First-principles data

DFT-r2SCAN gives omega-zirconium a magnetic moment of 0.00 μ_B/atom.